a-Ga-Zn-O (cation ratio Ga:Zn = 5:1), O atom (bonded to 1 Ga and 2 Zn; to 2 Ga and 1 Zn without the defect; 3.86 Å from the defect) at an O vacancy (charge 0; the missing O was bonded to 2 Ga and 1 Zn; nearest metals Ga at 1.6 Å, Ga at 1.7 Å, Zn at 2.6 Å, Ga at 3.0 Å and Ga at 3.3 Å) | HSE06 on r2SCAN geometries (remark: such values missed their lab check; a learned potential made the glass) | ¹⁷O C_Q 4.49 MHz
α-aluminum oxide, Y_Al-O_i pair, ground-state structure at each charge state q | DD-r2SCAN (remark: not checked against measurements) | defect relaxation volume in charge state +1 at EF = E_VBM 21.6 Å3 | relaxation volume (charge state +1, electron reservoir at the CBM) 29.6 Å3
bare (110) face of GaAs with −3.0% strain parallel to the surface, reaction AsH3(g) → AsH2* + H* (dissociative adsorption; AsH2 goes to the Ga atom and H to the As atom) at two bonded surface atoms (bare Ga and bare As), A = 1.27 nm² per surface cell | r2SCAN+rVV10 (remark: not checked against measurements) | E_ads of the unreacted molecule (negative = bound) -0.64 eV | reaction energy ΔE, separated reactants → product -0.08 eV | energy of the product at the best site found, relative to the separated reactants -0.69 eV
hydroxylated α-cristobalite SiO2(101) with 4.9 single silanols per nm², reaction O-H* + SbCl3 → O-SbCl2* + HCl (first ligand exchange), A = 1.63 nm² per surface cell | transition-state theory on ωB97M-V//r2SCAN+rVV10 (remark: r2SCAN+rVV10 missed its lab check on barriers; the products lie above the transition state) | log10 of the reaction rate per free site in s⁻¹ from the gas at 1 Torr and 100 °C 0.0 | log10 of the reaction rate per free site in s⁻¹ from the gas at 1 Torr and 200 °C 0.1 | log10 of the reaction rate per free site in s⁻¹ from the gas at 1 Torr and 300 °C 0.1 | log10 of the reaction rate per free site in s⁻¹ from the gas at 1 Torr and 400 °C 0.2 | log10 of the rate constant in s⁻¹ from the adsorbed state at 100 °C 3.3 | log10 of the rate constant in s⁻¹ from the adsorbed state at 200 °C 5.1
cobalt (#225), Mn_Co-N_i pair, 108-site cell, d_pair = 3.07 Å, 3 host neighbors in common, CN(N–Co) = 6 | r²SCAN (remark: not checked against measurements; r2SCAN overstates cobalt's moment) | binding energy Eb (positive values indicate an attractive interaction) 0.073 eV
Ru(0001) (clean), gain peak (mostly the C-H stretch of CH bonded to two C and Ru) in the infrared difference spectrum (after less before, reacting groups only, field normal to the surface, 20 cm-1 line width) of the step RuCp2 → C10H9Ru* + H* (RuCp2 dissociates at a C-H bond of a ring), in-plane cell area of 1.0 nm² | r2SCAN+rVV10 (remark: not checked against measurements; the product may have lower forms) | gain in integrated IR intensity per cell, taken as that of one line of matching height 3.7 km/mol
(100) HfF4 surface, ligand transfer F* + BCl3 → Cl* + BFCl2, which hands Cl to a top Hf atom (originally bonded to 6 F), surface area of 1.52 nm² per cell | r2SCAN+rVV10 (remark: not checked against measurements) | relative energy of the most stable bound configuration found, referenced to the separated reactants -1.10 eV | reaction energy from the most strongly bound state found to the separated products 0.73 eV
a-Ga-Zn-O (cation ratio Ga:Zn = 1:2), 84 O atoms, pristine, quenched model 6 | r²SCAN (remark: such values missed their lab check; a learned potential made the glass) | absolute oxygen-17 quadrupolar coupling C_Q averaged over all oxygen atoms 3.64 MHz | average magnitude of C_Q(¹⁷O) for the 42 O atoms bonded to 3 metals 4.68 MHz | average magnitude of C_Q(¹⁷O) for the 42 O atoms bonded to 4 metals 2.60 MHz
SiO2/Si0.5Ge0.5(001) system with the in-plane lattice parameter fixed to that of Si, O dangling bond (backed by one Si) (charge -1; 5.5 Å into the amorphous SiO2 from the interface; nearest its centre are O at 0.0 Å, Si at 1.5 Å and O at 2.7 Å) in a stack | PBEsol on HSE06 geometries (remark: atoms' shifts narrowly missed their lab check; one small model of the interface; the alloy is an ordered stand-in) | O 1s ΔBE due to the defect (initial state, single atom, r = 0.0 Å from the defect centre) -4.05 eV | Si 2p ΔBE due to the defect (initial state, single atom, r = 1.5 Å from the defect centre) -2.50 eV | change in O 1s binding energy on introducing the defect (initial-state model, single-atom value, 3rd highest among 3 kinds of site 2.7 Å from the defect centre) -1.50 eV | defect-induced chemical shift of the oxygen 1s binding energy (initial state, one atom, 2nd highest value among 3 environments at 2.7 Å from the defect centre) -1.44 eV | defect-induced O 1s core-level binding energy shift (initial-state approximation, single atom at 2.7 Å from the defect centre, highest-valued of 3 groups there) -1.35 eV | O 1s ΔBE due to the defect (initial state, single atom, r = 3.0 Å from the defect centre) -1.24 eV
H-transfer step from adsorbed CH3 to the Rh(100) surface, CH3* → CH2* + H* | r2SCAN+rVV10//rev-vdW-DF2 (remark: not checked against measurements) | reaction energy for separately adsorbed reactants and products -0.33 eV
CdI2-type hafnium disulphide, Ir_Hf defect | DD-RSH-CAM | full width at half maximum of the emission band at room temperature for electron capture at charge 0 0.32 eV
MgCp2 adsorbed on hydroxylated rutile SnO2(110), with 4.7 terminal OH and 4.7 bridging OH per nm², non-dissociative adsorption, θ = 0.78 nm⁻² | r2SCAN+rVV10 (remark: partly dissociated, with a bond stretched by over 18%; the gap nearly closes, so it's sensitive to the cell and method) | shortest bond from adsorbate Mg to surface O 2.02 Å | largest change in d(Mg–C) from the free to the adsorbed molecule 1.458 Å | largest Δr(C–C) upon adsorption -0.046 Å
a-Ga-Zn-O (cation ratio Ga:Zn = 2:1), O atom (bonded to 2 Ga and 1 Zn; 3.65 Å from the defect) at interstitial H (charge -1; as a hydroxyl; nearest metals Zn at 2.3 Å, Ga at 2.4 Å, Ga at 2.5 Å, Ga at 2.7 Å and Ga at 2.8 Å) | r²SCAN (remark: such values missed their lab check; a learned potential made the glass; metals trap two of the electrons; includes a lasting rearrangement of the glass) | ¹⁷O C_Q 5.41 MHz | quadrupole asymmetry parameter η 0.69
a-SiOₓ (x = 1.5, Si44O66 model), reaction Si-O + H2 → Si-H + H-O of one molecule with one Si-O bond, at one 1.66 Å bond picked for a low transition state, with the attacked Si bonded to 3 O and 1 Si, and the leaving O to 2 Si at an angle of 121° to the bond, at the transition state | r2SCAN+rVV10 (remark: the glass is a bond-switching model) | magnitude of the imaginary frequency with all other glass atoms fixed 1192 1/cm | d(Si–O) between the attacked and leaving atoms 1.83 Å | separation between the Si under attack and the incoming molecule's attacking H 1.75 Å | internuclear distance r between the attacking and transferred H atoms of the molecule 1.16 Å | distance d(O–H) between the leaving and transferred atoms 1.12 Å
polar orthorhombic (Pca21) Hf0.5Zr0.5O2 with Y on 3.12% of the cation sites and H on 1.56% of the anion sites, stress-free, one quasi-random Zr16Hf15YO63H cell, lowest unconstrained path found for polarization reversal in 32 formula units | r2SCAN+rVV10 (remark: not checked against measurements; its saddle is one of uniform reversal) | ferroelectric switching barrier 55.6 meV per formula unit
regular Si-N bond adjacent to the Si3N4/Si(001) interface, 1.7 Å into the amorphous Si3N4 from interface 2, total charge 0, reaction: among the atoms of Si-N + H2, a step that breaks H-H and forms Si-H and N-H | HISS (remark: one path at one site in one model; a more direct path may be much lower; not checked against measurements) | ΔE‡ (forward) 2.61 eV | Ea,rev 1.19 eV